DFT results

Co₃NiCu₃In (space group P6̄m2, #187) was studied in PET-OMat-S (machine-learned potential), where its formation energy from the elements equals 0.17 eV per atom.
Within PBE+U, LiCoFeF₆ (space group P321, #150) is found to have a net spin moment of 0.22 μ_B/atom.
Within SevenNet-l3i5 (machine-learned potential), TiVGeSi₃ (space group C2, #5) (uniaxial [100] strain of -3.6%) is found to have a cell volume per atom of 13.6 A^3/atom.
Within SevenNet-0 (machine-learned potential), NiPt (space group R-3m) (+1% biaxial strain in the (0001) plane) is found to have a cell volume per atom of 13.6 A^3/atom.
Within DFT-PBE, MgCdPb₂O₄ (space group Pm, #6) is found to have a formation energy from the elements of -1.40 eV per atom.
GaB₃N₃As (space group Pmm2, #25) was studied in PBE+D3(BJ), where its formation energy from the elements equals -0.20 eV per atom.
Sc₅AlN₆ (space group C2/m, #12) (biaxially strained by +3% in the (001) plane) was studied in DFT-HSE06, where its calculated Eg equals 1.13 eV.
Ti₂TaNbRu₄ (space group P4/mmm, #123) was studied in PET-OMAD-S (machine-learned potential), where its minimum optical phonon frequency ω_min at the Γ point (imaginary modes negative) equals 123.1 cm^-1.
Within optB86b-vdW, a sheet of VFeCl6 is found to have a calculated Eg of 0.00 eV.
Measurements on GaP (phase not stated) find a band gap of 2.25 eV (300 K, thermal band gap). GaP (space group R-3m) was studied in RPBE+D3, where its calculated Eg equals 0.90 eV.
TiGe₃O₈ (space group C2/m, #12) (biaxially strained by +2% in the (010) plane) was studied in r2SCAN+rVV10, where its orientationally averaged effective hole mass (harmonic average) equals 1.544 m₀.
TaNb₂C₃ (space group Immm, #71) was studied in PET-OMat-S (machine-learned potential), where its B0 equals 295 GPa.
Al₂GaP₂As (space group Cm, #8) was studied in PET-OMat-S (machine-learned potential), where its B0 equals 73 GPa.
Within CHGNet 0.3.0 (machine-learned potential), ScAl₃C₃ (space group P6₃/mmc, #194) (uniaxial [0001] strain of -1%) (remark: without LO-TO splitting) is found to have a highest Γ-point phonon frequency of 675 cm^-1.
Within LAK, cubic BZO (remark: doubtful) is found to have an orientationally averaged effective hole mass (harmonic average) of 1.317 m₀.
MnCdPI (space group P3m1) was studied in DFT-PBE, where its net spin moment equals 0.99 μ_B/atom.
Cd₄SSe₂Te (space group Pm, #6) was studied in Stillinger-Weber (force field), where its minimum optical phonon frequency ω_min at the Γ point (imaginary modes negative) equals 66.52 cm^-1.
Within DFT-r2SCAN, Ni₃CoAl₆ (space group P3m1, #156) (cell parameters taken from Ru₃CoAl₆) is found to have a D(E) averaged from about 0.2 eV below to about 0.2 eV above EF of 0.410 states/eV per atom.
Within PBE+U, Cs₂LaV₂O₇ (space group P1̄, #2) is found to have a length of lattice vector a of 5.606 Å, a cell parameter along the b axis of 5.636 Å and a lattice parameter c of 12.47 Å.
Within MACE-MPA-0+D3(BJ) (machine-learned potential), CdZnO₂ (space group R3m, #160) is found to have a cell volume per atom of 14.2 A^3/atom.
Within DFT-PBE, Li2RhIn (space group F-43m) (on the lattice of Li2AgIn) is found to have a D(E) averaged from about 0.2 eV below to about 0.2 eV above EF of 0.421 states/eV per atom and an avg. Fermi velocity vF of 6.578 10⁵ m/s.
Within revPBE, MnCoNi₆ (space group P4/mmm, #123) (remark: doubtful: it includes the strain energy of another functional's geometry) is found to have a formation energy from the elements of -0.06 eV per atom.
Mg2ZnO3 (space group P-3m1) (+1.5% biaxial strain in the (0001) plane, other dimensions held) was studied in DFT-PBEsol, where its ⟨dNN⟩ equals 2.128 Å, its min. Mg–1NN distance equals 2.119 Å and its d_max from Mg to its first coordination shell equals 2.136 Å.
FeCrSi₂ (space group P2₁, #4) (uniaxial [100] strain of +1.5%) was studied in DFT-PBE, where its calculated Eg equals 0.00 eV.
Within PET-OMat-S (machine-learned potential), ScRh3Co3P4 (space group Pm) (-1.2% uniaxial strain along [010]) is found to have an E(ε) − E(0) of 0.980 meV atom⁻¹ and a uniaxial stress σ (positive in tension) of -2.090 GPa.
Within WC, SnSi4C5 (space group P3m1) is found to have a calculated lowest direct bandgap of 2.495 eV.
Within DFT-r2SCAN, CaFe2HfO6 (space group R32) (at 6 GPa) is found to have a calculated Eg of 0.00 eV.
In experiments on unstrained Al4C3 (R-3m), the band gap is 2.0 eV (approximate value). rhombohedral Al4C3 (space group R-3m) (+2.4% uniaxial strain along [1-100], other dimensions held) was studied in mBJ, where its calculated Eg equals 1.79 eV.
PbMn3Cr4O12 (space group Im-3) was studied in PBE+U, where its cell volume per atom equals 10.6 A^3/atom.
baddeleyite-type hafnium dioxide ([001]–[010] shear strain: +3.6%) was studied in DFT-PBE, where its orientationally averaged effective hole mass (harmonic average) equals 2.463 m₀, its E(ε) − E(0) equals 4.285 meV atom⁻¹ and its stress in shear equals 3.235 GPa.
Hf2Ti3SiCN3 (space group Imm2) was studied in DFT-PBEsol, where its cell volume per atom equals 12.6 A^3/atom.
ZrTa₂TiSi₄ (space group Pmmm, #47) (under 1.5 GPa pressure) was studied in revPBE, where its D(E) averaged from about 0.2 eV below to about 0.2 eV above EF equals 0.477 states/eV per atom.